According to LDA, Al substituting for Pb in Pd6ZnPb in P4/mmm (1 in 4) has a density of states within about 0.4 eV of the Fermi energy of 0.802 states/eV per atom.
At the rVV10 level, trigonal TaMoS2Se2 in P3m1, trigonal shows a density of states within about 0.4 eV of the Fermi energy of 0.365 states/eV per atom.
At the GGA-PBEsol level, Sb incorporated on the Ge sublattice (SbGe) in orthorhombic Sn2GeSi in Pmm2, orthorhombic (12.5% Sb doping) shows a density of states within about 0.4 eV of the Fermi energy of 0.146 states/eV per atom.
According to LDA, Ta on a lattice site (TaMo) in bcc Mo (12.5% Ta doping) (remark: doubtful: differences from other cells or methods may come from unequal k-meshes, smearings or other settings) has a density of states within about 0.4 eV of the Fermi energy of 0.549 states/eV per atom.
At the r²SCAN level, neutral antisite Te on the Cd sublattice (TeCd) in rhombohedral PbCdTe2 in R-3m, rhombohedral (28-atom simulation cell) shows a density of states within about 0.4 eV of the Fermi energy of 0.252 states/eV per atom.
According to TPSS, Ti2CN in R-3m has a density of states within about 0.4 eV of the Fermi energy of 0.333 states/eV per atom.
According to GGA-PBEsol, a neutral N interstitial (N_i) in hexagonal CrMoCN in P-6m2, hexagonal (32-atom simulation cell) has a density of states within about 0.4 eV of the Fermi energy of 0.448 states/eV per atom.
At the r²SCAN level, orthorhombic Ta3TiSi8 in C222, orthorhombic shows a density of states within about 0.4 eV of the Fermi energy of 0.282 states/eV per atom.
According to LDA, a neutral missing Si atom (VSi) (next to 2 Co, 1 Pd, 1 Ru and 6 Si) in monoclinic RuCoPd2Si8 in P2/m, monoclinic (24-atom simulation cell) has a density of states within about 0.4 eV of the Fermi energy of 0.406 states/eV per atom.
At the PBEsol+D3(BJ) level, triclinic B6AlInP4As4 in P1, triclinic (remark: doubtful: the average over energy may be far from the value at the Fermi level itself, and can even change the other way) shows a density of states within about 0.4 eV of the Fermi energy of 0.104 states/eV per atom.
At the GGA-PBEsol level, a neutral Cs interstitial in vacancy-ordered double perovskite Cs2MoCl6 in Fm-3m (36-atom cell) (remark: doubtful) shows a density of states within about 0.4 eV of the Fermi energy of 0.351 states/eV per atom and a degree of spin polarisation around EF of 99.76 %.
According to r2SCAN+SOC, monoclinic HfTi2N3 in P2/m, monoclinic has a density of states within about 0.4 eV of the Fermi energy of 0.402 states/eV per atom.
According to r²SCAN, Hg incorporated on the Al sublattice (HgAl) in rock-salt AlAs (1/16 substitution) has a density of states within about 0.4 eV of the Fermi energy of 0.355 states/eV per atom.
At the GGA-PBEsol level, Zn substituting for Mg (8-fold site) in Li4Mg3Cd in R-3m (1 in 12) shows a density of states within about 0.4 eV of the Fermi energy of 0.370 states/eV per atom.
According to PBE+D3(BJ), neutral antisite Li on the S sublattice (LiS) (site 3 of 3) in trigonal LiTi3S6 in P-3m1, trigonal (40-atom simulation cell) has a density of states within about 0.4 eV of the Fermi energy of 0.444 states/eV per atom.
At the GGA-PBE level, A15 Mo3Si in Pm-3n shows a density of states within about 0.4 eV of the Fermi energy of 0.496 states/eV per atom.
According to PW91, Au incorporated on the Pd sublattice (AuPd) in cubic PdSe2 in Pa-3, cubic (1/8 substitution) has a density of states within about 0.4 eV of the Fermi energy of 0.563 states/eV per atom.
At the LDA level, rhombohedral ScS in R-3m, rhombohedral (biaxially strained by +3% in the (111) plane) shows a density of states within about 0.4 eV of the Fermi energy of 0.573 states/eV per atom.
According to WC, Mg on a lattice site (MgGa) in orthorhombic Ga in Cmce, orthorhombic (1/32 substitution) has a density of states within about 0.4 eV of the Fermi energy of 0.257 states/eV per atom.
According to GGA-PBEsol, Zr5C2N3 in R-3m has a density of states within about 0.4 eV of the Fermi energy of 0.261 states/eV per atom.
According to GGA-PBEsol, monoclinic TaNbO3 in Cm, monoclinic (remark: doubtful: the average over energy may be far from the value at the Fermi level itself, and can even change the other way) has a density of states within about 0.4 eV of the Fermi energy of 0.232 states/eV per atom.
According to r²SCAN, Lu incorporated on the La sublattice (LuLa) in rhombohedral La2Mg17 in R-3m, rhombohedral (1/4 substitution) has a density of states within about 0.4 eV of the Fermi energy of 0.419 states/eV per atom.
According to optB88-vdW, trigonal Sn2Si4C5Ge in P3m1, trigonal has a density of states within about 0.4 eV of the Fermi energy of 0.121 states/eV per atom.
At the GGA-PBEsol level, orthorhombic Ti2MoN3 in Immm, orthorhombic shows a density of states within about 0.4 eV of the Fermi energy of 0.444 states/eV per atom.